First-principles data

1. amorphous Si3N4, surface groups: 4.3 NH2/nm² + 4.3 NH/nm², bis(ethylcyclopentadienyl)ruthenium adsorbed on a full inhibitor layer of octylphosphonic acid (bound by OctPO3H2 + NH2* → PC8H18O3* + NH3; 4.3 per nm²), less one molecule per cell,, 1.16 nm² cell, gas at 10 Pa: transition-state theory on r2SCAN+rVV10 (remark: not checked against measurements; one patch of a glass that a learned potential made; the reference layer relaxed to a lower form; the slab has a lower form; with estimated vibrations) base-10 logarithm of the equilibrium fractional coverage of the intact adsorbate at 250 °C, without reactions -9.4